DFT results

According to DFT (r2SCAN), HTeY [No. 187] (-3.6% uniaxial strain parallel to [0001]) has a theoretical smallest direct gap of 1.765 eV.